{"formula": "gas-phase reaction AuMe3(CNMe) → AuMe3 + CNMe", "case": "CNMe: methyl isocyanide", "xc": "r2SCAN-D4//PBE0-D3(BJ)", "remark": "this method missed its lab check", "bond dissociation enthalpy, ΔH_298 [kJ mol⁻¹]": 146.3}
{"formula": "gas-phase reaction Al(SiH3)Cl2 → Al(SiH3)Cl + Cl", "xc": "ωB97M-V//PBE0-D3(BJ)", "remark": "not checked against measurements", "bond dissociation enthalpy, ΔH_298 [kJ mol⁻¹]": 490.6, "ΔrG (298 K, 1 bar) [kJ mol⁻¹]": 447, "ΔrG (500 K, 1 bar) [kJ mol⁻¹]": 416, "ΔrG (700 K, 1 bar) [kJ mol⁻¹]": 386}
{"formula": "gas-phase reaction SiCl(NH2)3 → Si(NH2)3 + Cl", "xc": "PBE0-D3(BJ)", "bond dissociation enthalpy, ΔH_298 [kJ mol⁻¹]": 487.2, "molar reaction entropy Δ_rS_m at 298 K and 1 bar [J/(mol K)]": 143}
{"formula": "gas-phase reaction Fe(C4H6)(CO)3 → Fe(CO)3 + butadiene", "case": "C4H6: butadiene", "xc": "ωB97M-V//PBE0-D3(BJ)", "remark": "not checked against measurements; unsure, as CCSD(T) disagrees", "bond dissociation enthalpy, ΔH_298 [kJ mol⁻¹]": 230.8, "ΔrG (298 K, 1 bar) [kJ mol⁻¹]": 164, "ΔrG (500 K, 1 bar) [kJ mol⁻¹]": 119, "ΔrG (700 K, 1 bar) [kJ mol⁻¹]": 74}
{"formula": "gas-phase reaction W(PF3)4 → W(PF3)3 + PF3", "xc": "r2SCAN-D4//PBE0-D3(BJ)", "remark": "this method missed its lab check", "bond dissociation enthalpy, ΔH_298 [kJ mol⁻¹]": 182.2}
{"formula": "the gas-phase reaction SiH3(NMe2) → SiH2(NMe2) + H", "xc": "r2SCAN-D4//PBE0-D3(BJ)", "bond dissociation enthalpy, ΔH_298 [kJ mol⁻¹]": 351.1}
{"formula": "gas-phase reaction GeH2(NH2Me) → GeH2 + MeNH2", "xc": "CCSD(T)//PBE0-D3(BJ)", "remark": "not checked against measurements", "bond dissociation enthalpy, ΔH_298 [kJ mol⁻¹]": 107.5}
{"formula": "the gas-phase reaction Hf(SiCl3)(NMe2)3 → Hf(NMe2)3 + SiCl3", "xc": "PBE0-D3(BJ)", "remark": "not checked against measurements", "bond dissociation enthalpy, ΔH_298 [kJ mol⁻¹]": 331.3, "molar reaction entropy Δ_rS_m at 298 K and 1 bar [J/(mol K)]": 192}
{"formula": "gas-phase reaction Si(NH2)(NMe2)3 → Si(NH2)(NMe2)2 + NMe2", "xc": "PBE0-D3(BJ)", "remark": "not checked against measurements", "bond dissociation enthalpy, ΔH_298 [kJ mol⁻¹]": 390.4, "molar reaction entropy Δ_rS_m at 298 K and 1 bar [J/(mol K)]": 216}
{"formula": "the gas-phase reaction CoCl2(OH2) → CoCl2 + H2O", "xc": "CCSD(T)//PBE0-D3(BJ)", "bond dissociation enthalpy, ΔH_298 [kJ mol⁻¹]": 67.2}
{"formula": "gas-phase reaction Zr(NH2)2(NMe2)2 → Zr(NH2)2(NMe2) + NMe2", "xc": "ωB97M(2)//PBE0-D3(BJ)", "remark": "not checked against measurements", "bond dissociation enthalpy, ΔH_298 [kJ mol⁻¹]": 366.7}
{"formula": "the gas-phase reaction PEtCl2 → PCl2 + Et", "xc": "r2SCAN-D4//PBE0-D3(BJ)", "bond dissociation enthalpy, ΔH_298 [kJ mol⁻¹]": 256.4}
{"formula": "gas-phase reaction Hf(NH2)4 → Hf(NH2)3 + NH2", "xc": "ωB97M(2)//PBE0-D3(BJ)", "remark": "not checked against measurements", "bond dissociation enthalpy, ΔH_298 [kJ mol⁻¹]": 443.8}
{"formula": "gas-phase reaction Ir(thd)(C2H4)2 → Ir(thd)(C2H4) + C2H4", "case": "thd: 2,2,6,6-tetramethyl-3,5-heptanedionato", "xc": "ωB97M-V//PBE0-D3(BJ)", "remark": "not checked against measurements", "bond dissociation enthalpy, ΔH_298 [kJ mol⁻¹]": 227.4, "ΔrG (298 K, 1 bar) [kJ mol⁻¹]": 172, "ΔrG (500 K, 1 bar) [kJ mol⁻¹]": 134, "ΔrG (700 K, 1 bar) [kJ mol⁻¹]": 97}
{"formula": "gas-phase reaction SnCpMe3 → SnCpMe2 + Me", "xc": "ωB97M-V//PBE0-D3(BJ)", "bond dissociation enthalpy, ΔH_298 [kJ mol⁻¹]": 287.5, "ΔrG (298 K, 1 bar) [kJ mol⁻¹]": 241, "ΔrG (500 K, 1 bar) [kJ mol⁻¹]": 208, "ΔrG (700 K, 1 bar) [kJ mol⁻¹]": 175}
{"formula": "gas-phase reaction YCp3(NHMe2) → YCp3 + HNMe2", "xc": "r2SCAN-D4//PBE0-D3(BJ)", "remark": "not checked against measurements", "bond dissociation enthalpy, ΔH_298 [kJ mol⁻¹]": 73.3}
{"formula": "gas-phase reaction Pt(CO)3(PF3) → Pt(CO)3 + PF3", "xc": "CCSD(T)//PBE0-D3(BJ)", "remark": "not checked against measurements", "bond dissociation enthalpy, ΔH_298 [kJ mol⁻¹]": 74.7}
{"formula": "gas-phase reaction IF5 → IF4 + F", "xc": "r2SCAN-D4//PBE0-D3(BJ)", "remark": "not checked against measurements", "bond dissociation enthalpy, ΔH_298 [kJ mol⁻¹]": 378.2}
{"formula": "gas-phase reaction WOF4(OMe2) → WOF4 + Me2O", "xc": "PBE0-D3(BJ)", "remark": "this method missed its lab check", "bond dissociation enthalpy, ΔH_298 [kJ mol⁻¹]": 77.2, "molar reaction entropy Δ_rS_m at 298 K and 1 bar [J/(mol K)]": 152}
{"formula": "gas-phase reaction Zr(SiH3)(OMe)3 → Zr(OMe)3 + SiH3", "xc": "ωB97M(2)//PBE0-D3(BJ)", "remark": "not checked against measurements", "bond dissociation enthalpy, ΔH_298 [kJ mol⁻¹]": 257.5}
{"formula": "gas-phase reaction Zn(iPr)2 → Zn(iPr) + iPr", "xc": "PBE0-D3(BJ)", "remark": "the same calculation in ωB97M-V missed its lab check", "bond dissociation enthalpy, ΔH_298 [kJ mol⁻¹]": 231.0, "molar reaction entropy Δ_rS_m at 298 K and 1 bar [J/(mol K)]": 188}
{"formula": "the gas-phase reaction GeEt → Ge + Et", "xc": "ωB97M(2)//PBE0-D3(BJ)", "bond dissociation enthalpy, ΔH_298 [kJ mol⁻¹]": 231.4}
{"formula": "gas-phase reaction SiBr → Si + Br", "xc": "ωB97M-V//PBE0-D3(BJ)", "bond dissociation enthalpy, ΔH_298 [kJ mol⁻¹]": 360.1, "ΔrG (298 K, 1 bar) [kJ mol⁻¹]": 332, "ΔrG (500 K, 1 bar) [kJ mol⁻¹]": 312, "ΔrG (700 K, 1 bar) [kJ mol⁻¹]": 292}
{"formula": "the gas-phase reaction AgCl(CO) → AgCl + CO", "xc": "r2SCAN-D4//PBE0-D3(BJ)", "remark": "not checked against measurements", "bond dissociation enthalpy, ΔH_298 [kJ mol⁻¹]": 136.5}